According to derived from perturbation theory for the dielectric response (r2SCAN), SbAsTe3 in #12 has a largest principal refractive index of 6.68 and a mean Born charge of Sb of 6.46 e. According to derived from perturbation theory for the dielectric response (r2SCAN), Pb3SnTe4 (lead tin telluride) in #123 has a largest principal refractive index of 5.33 and a mean Born charge of Sn of 6.86 e.